Simulation summary

Crystal  System  Method  Remark  Scatter (1σ) of the core-level Zn 2p binding-energy shift (over 6 sites where that is Zn) [eV]
a-GaZnO (Ga:Zn = 1:5)  metal atom (of those within 4 Å) whose 1s level changes most at interstitial H (charge +1)  r2SCAN ΔSCF  not checked against measurements; a learned potential made the glass; some sites include a lasting rearrangement of the glass  0.29